DFT results

| Compound | System | Method | Remark | E_removal (easiest site found, any ligands from the surface) [eV] |
|---|---|---|---|---|
| Si(111), with one H on each top Si atom, after replacing 7.8 H per nm² by F | removal of one surface atom as SiF2(g), 1.15 nm² cell | r2SCAN+rVV10 | not checked against measurements; an upper bound | 5.18 |